Calculated properties

Crystal	Case	Method	Remark	Result
reaction of BF(CH3)2 with HF to form BF2CH3 and CH4 in the gas phase	-	transition-state theory with Eckart tunneling on PBE0-D3(BJ)//ωB97X-D3(BJ)	the same calculation in ωB97M-V missed its lab check on rates	log₁₀ of the second-order rate constant (cm³ molecule⁻¹ s⁻¹) in the infinite-pressure limit at 100 °C -24.5; log₁₀ of the second-order rate constant (cm³ molecule⁻¹ s⁻¹) in the infinite-pressure limit at 200 °C -22.1; log₁₀ of the second-order rate constant (cm³ molecule⁻¹ s⁻¹) in the infinite-pressure limit at 300 °C -20.5; log₁₀ of the second-order rate constant (cm³ molecule⁻¹ s⁻¹) in the infinite-pressure limit at 400 °C -19.3
gas-phase oxidative addition of H2O to Pt(CH3)2(CO)2 to form PtH(CH3)2(OH)(CO)2	-	transition-state theory with Eckart tunneling on PBE0-D3(BJ)//ωB97X-D3(BJ)	the same calculation in ωB97M-V missed its lab check on rates; may be far slower at low pressure	log₁₀ of the second-order rate constant (cm³ molecule⁻¹ s⁻¹) in the infinite-pressure limit at 100 °C -52.6; log₁₀ of the second-order rate constant (cm³ molecule⁻¹ s⁻¹) in the infinite-pressure limit at 200 °C -44.5; log₁₀ of the second-order rate constant (cm³ molecule⁻¹ s⁻¹) in the infinite-pressure limit at 300 °C -39.0; log₁₀ of the second-order rate constant (cm³ molecule⁻¹ s⁻¹) in the infinite-pressure limit at 400 °C -35.2
the gas-phase protolysis MnCp2 + CH3CH2OH → Mn(CH3CH2O)Cp + CpH	-	transition-state theory with Eckart tunneling on PW6B95-D3(BJ)//ωB97X-D3(BJ)	the same calculation in ωB97M-V missed its lab check on rates; a ground state's spin is unsure	log₁₀ of the second-order rate constant (cm³ molecule⁻¹ s⁻¹) in the infinite-pressure limit at 100 °C -19.7; log₁₀ of the second-order rate constant (cm³ molecule⁻¹ s⁻¹) in the infinite-pressure limit at 200 °C -18.6; log₁₀ of the second-order rate constant (cm³ molecule⁻¹ s⁻¹) in the infinite-pressure limit at 300 °C -17.9; log₁₀ of the second-order rate constant (cm³ molecule⁻¹ s⁻¹) in the infinite-pressure limit at 400 °C -17.4
formation of Ru(OH)(SH)F4 from RuOF4 and H2S via gas-phase addition	-	transition-state theory with Eckart tunneling on r²SCAN-D4//ωB97X-D3(BJ)	not checked against measurements; spin-contaminated; needs a change of spin, so may be far slower; another path, which needs no crossing of spins, may set the rate; a far lower saddle may exist; may be far slower at low pressure	log10 of the triplet-channel high-pressure limiting rate coefficient in cm³ molecule⁻¹ s⁻¹ at 100 °C -19.3; log10 of the triplet-channel high-pressure limiting rate coefficient in cm³ molecule⁻¹ s⁻¹ at 200 °C -18.0; log10 of the triplet-channel high-pressure limiting rate coefficient in cm³ molecule⁻¹ s⁻¹ at 300 °C -17.0; log10 of the triplet-channel high-pressure limiting rate coefficient in cm³ molecule⁻¹ s⁻¹ at 400 °C -16.2
the gas-phase protolysis TiCp(OH)2Cl + H2O → TiCp(OH)3 + HCl	-	transition-state theory with Eckart tunneling on r²SCAN-D4//ωB97X-D3(BJ)	the same calculation in ωB97M-V missed its lab check on rates	log₁₀ of the second-order rate constant (cm³ molecule⁻¹ s⁻¹) in the infinite-pressure limit at 100 °C -17.5; log₁₀ of the second-order rate constant (cm³ molecule⁻¹ s⁻¹) in the infinite-pressure limit at 200 °C -16.9; log₁₀ of the second-order rate constant (cm³ molecule⁻¹ s⁻¹) in the infinite-pressure limit at 300 °C -16.5; log₁₀ of the second-order rate constant (cm³ molecule⁻¹ s⁻¹) in the infinite-pressure limit at 400 °C -16.2
the gas-phase ligand exchange PtH2(CH3)Cp + SiH4 → PtH3Cp + SiH3CH3	-	transition-state theory with Eckart tunneling on PBE0-D3(BJ)//ωB97X-D3(BJ)	not checked against measurements; part of the path wasn't followed, so the barrier may be higher; a far lower saddle may exist	log₁₀ of the second-order rate constant (cm³ molecule⁻¹ s⁻¹) in the infinite-pressure limit at 100 °C -36.8; log₁₀ of the second-order rate constant (cm³ molecule⁻¹ s⁻¹) in the infinite-pressure limit at 200 °C -32.0; log₁₀ of the second-order rate constant (cm³ molecule⁻¹ s⁻¹) in the infinite-pressure limit at 300 °C -28.7; log₁₀ of the second-order rate constant (cm³ molecule⁻¹ s⁻¹) in the infinite-pressure limit at 400 °C -26.5
reaction of Ru(NH2)Cl3 with NH3 to form Ru(NH2)2Cl2 and HCl in the gas phase	-	transition-state theory with Eckart tunneling on r²SCAN-D4//ωB97X-D3(BJ)	the same calculation in ωB97M-V missed its lab check on rates; the pair may be trapped as a complex	log₁₀ of the second-order rate constant (cm³ molecule⁻¹ s⁻¹) in the infinite-pressure limit at 100 °C -14.3; log₁₀ of the second-order rate constant (cm³ molecule⁻¹ s⁻¹) in the infinite-pressure limit at 200 °C -14.2; log₁₀ of the second-order rate constant (cm³ molecule⁻¹ s⁻¹) in the infinite-pressure limit at 300 °C -14.1; log₁₀ of the second-order rate constant (cm³ molecule⁻¹ s⁻¹) in the infinite-pressure limit at 400 °C -14.0
reaction of SiHCl(CH3)2 with HCl to form SiHCl2CH3 and CH4 in the gas phase	-	transition-state theory with Eckart tunneling on r²SCAN-D4//ωB97X-D3(BJ)	the same calculation in ωB97M-V missed its lab check on rates	log₁₀ of the second-order rate constant (cm³ molecule⁻¹ s⁻¹) in the infinite-pressure limit at 100 °C -32.8; log₁₀ of the second-order rate constant (cm³ molecule⁻¹ s⁻¹) in the infinite-pressure limit at 200 °C -28.7; log₁₀ of the second-order rate constant (cm³ molecule⁻¹ s⁻¹) in the infinite-pressure limit at 300 °C -26.0; log₁₀ of the second-order rate constant (cm³ molecule⁻¹ s⁻¹) in the infinite-pressure limit at 400 °C -24.1
reaction of W(CH3)4(NH2)2 with NH3 to form W(CH3)3(NH2)3 and CH4 in the gas phase	-	transition-state theory with Eckart tunneling on PBE0-D3(BJ)//ωB97X-D3(BJ)	the same calculation in ωB97M-V missed its lab check on rates	log₁₀ of the second-order rate constant (cm³ molecule⁻¹ s⁻¹) in the infinite-pressure limit at 100 °C -22.2; log₁₀ of the second-order rate constant (cm³ molecule⁻¹ s⁻¹) in the infinite-pressure limit at 200 °C -20.7; log₁₀ of the second-order rate constant (cm³ molecule⁻¹ s⁻¹) in the infinite-pressure limit at 300 °C -19.5; log₁₀ of the second-order rate constant (cm³ molecule⁻¹ s⁻¹) in the infinite-pressure limit at 400 °C -18.7
gas-phase silylation MoH2(EtCp)2 + SiH4 → MoH(EtCp)2(SiH3) + H2	-	transition-state theory with Eckart tunneling on ωB97M-V//ωB97X-D3(BJ)	not checked against measurements	log₁₀ of the second-order rate constant (cm³ molecule⁻¹ s⁻¹) in the infinite-pressure limit at 100 °C -42.8; log₁₀ of the second-order rate constant (cm³ molecule⁻¹ s⁻¹) in the infinite-pressure limit at 200 °C -36.8; log₁₀ of the second-order rate constant (cm³ molecule⁻¹ s⁻¹) in the infinite-pressure limit at 300 °C -32.8; log₁₀ of the second-order rate constant (cm³ molecule⁻¹ s⁻¹) in the infinite-pressure limit at 400 °C -30.0
gas-phase reaction between HfF4 and SiF2 yielding the insertion product Hf(SiF3)F3	-	transition-state theory with Eckart tunneling on r²SCAN-D4//ωB97X-D3(BJ)	the same calculation in ωB97M-V missed its lab check on rates; a lower saddle may exist; part of the path wasn't followed, so the barrier may be higher; a far lower saddle may exist; overstated, as the saddle lies below the reactants; may be far slower at low pressure; another path may be far faster	log₁₀ of the second-order rate constant (cm³ molecule⁻¹ s⁻¹) in the infinite-pressure limit at 100 °C -12.2; log₁₀ of the second-order rate constant (cm³ molecule⁻¹ s⁻¹) in the infinite-pressure limit at 200 °C -12.5; log₁₀ of the second-order rate constant (cm³ molecule⁻¹ s⁻¹) in the infinite-pressure limit at 300 °C -12.6; log₁₀ of the second-order rate constant (cm³ molecule⁻¹ s⁻¹) in the infinite-pressure limit at 400 °C -12.7
the gas-phase oxidative addition Mo(EtCp)2 + Si2H6 → Mo(EtCp)2(SiH3)2	-	transition-state theory with Eckart tunneling on PBE0-D3(BJ)//ωB97X-D3(BJ)	the same calculation in ωB97M-V missed its lab check on rates; needs a change of spin, so may be far slower; may be far slower at low pressure; a path in another spin may be far faster	log10 of the triplet-channel high-pressure limiting rate coefficient in cm³ molecule⁻¹ s⁻¹ at 100 °C -20.2; log10 of the triplet-channel high-pressure limiting rate coefficient in cm³ molecule⁻¹ s⁻¹ at 200 °C -19.1; log10 of the triplet-channel high-pressure limiting rate coefficient in cm³ molecule⁻¹ s⁻¹ at 300 °C -18.4; log10 of the triplet-channel high-pressure limiting rate coefficient in cm³ molecule⁻¹ s⁻¹ at 400 °C -17.8
gas-phase silylation Ru(CH2CHCH2)2(cod) + SiH4 → Ru(CH2CHCH2)(SiH3)(cod) + CH3CHCH2	cod: 1,5-cyclooctadiene	transition-state theory with Eckart tunneling on PW6B95-D3(BJ)//ωB97X-D3(BJ)	not checked against measurements; part of the path wasn't followed, so the barrier may be higher	log₁₀ of the second-order rate constant (cm³ molecule⁻¹ s⁻¹) in the infinite-pressure limit at 100 °C -23.7; log₁₀ of the second-order rate constant (cm³ molecule⁻¹ s⁻¹) in the infinite-pressure limit at 200 °C -21.4; log₁₀ of the second-order rate constant (cm³ molecule⁻¹ s⁻¹) in the infinite-pressure limit at 300 °C -19.8; log₁₀ of the second-order rate constant (cm³ molecule⁻¹ s⁻¹) in the infinite-pressure limit at 400 °C -18.7
reaction of WO(NH2)2F2 with NH3 to form WO(NH2)3F and HF in the gas phase	-	transition-state theory with Eckart tunneling on PBE0-D3(BJ)//ωB97X-D3(BJ)	the same calculation in ωB97M-V missed its lab check on rates	log₁₀ of the second-order rate constant (cm³ molecule⁻¹ s⁻¹) in the infinite-pressure limit at 100 °C -18.2; log₁₀ of the second-order rate constant (cm³ molecule⁻¹ s⁻¹) in the infinite-pressure limit at 200 °C -17.2; log₁₀ of the second-order rate constant (cm³ molecule⁻¹ s⁻¹) in the infinite-pressure limit at 300 °C -16.5; log₁₀ of the second-order rate constant (cm³ molecule⁻¹ s⁻¹) in the infinite-pressure limit at 400 °C -16.0
reaction of gaseous SiH2I2 with Si(CH3)3(N(CH3)2) to give SiHI2N(CH3)2 and SiH(CH3)3	-	transition-state theory with Eckart tunneling on ωB97M-V//ωB97X-D3(BJ)	not checked against measurements	log₁₀ of the second-order rate constant (cm³ molecule⁻¹ s⁻¹) in the infinite-pressure limit at 100 °C -30.3; log₁₀ of the second-order rate constant (cm³ molecule⁻¹ s⁻¹) in the infinite-pressure limit at 200 °C -27.5; log₁₀ of the second-order rate constant (cm³ molecule⁻¹ s⁻¹) in the infinite-pressure limit at 300 °C -25.6; log₁₀ of the second-order rate constant (cm³ molecule⁻¹ s⁻¹) in the infinite-pressure limit at 400 °C -24.3
RuHCl(CO)3 + SiH4 → RuH2(CO)3 + SiH3Cl (gas-phase ligand exchange)	-	transition-state theory with Eckart tunneling on CCSD(T)//ωB97X-D3(BJ)	not checked against measurements; overstated, as the saddle lies below the reactants; its basis overbinds saddles with such heavy atoms, so the barrier is probably too low	log₁₀ of the second-order rate constant (cm³ molecule⁻¹ s⁻¹) in the infinite-pressure limit at 100 °C -15.5; log₁₀ of the second-order rate constant (cm³ molecule⁻¹ s⁻¹) in the infinite-pressure limit at 200 °C -15.1; log₁₀ of the second-order rate constant (cm³ molecule⁻¹ s⁻¹) in the infinite-pressure limit at 300 °C -14.9; log₁₀ of the second-order rate constant (cm³ molecule⁻¹ s⁻¹) in the infinite-pressure limit at 400 °C -14.7
reaction of MoO2I2 with H2O2 to form MoO2(OOH)I and HI in the gas phase	-	transition-state theory with Eckart tunneling on r²SCAN-D4//ωB97X-D3(BJ)	the same calculation in ωB97M-V missed its lab check on rates	log₁₀ of the second-order rate constant (cm³ molecule⁻¹ s⁻¹) in the infinite-pressure limit at 100 °C -18.4; log₁₀ of the second-order rate constant (cm³ molecule⁻¹ s⁻¹) in the infinite-pressure limit at 200 °C -17.6; log₁₀ of the second-order rate constant (cm³ molecule⁻¹ s⁻¹) in the infinite-pressure limit at 300 °C -17.1; log₁₀ of the second-order rate constant (cm³ molecule⁻¹ s⁻¹) in the infinite-pressure limit at 400 °C -16.7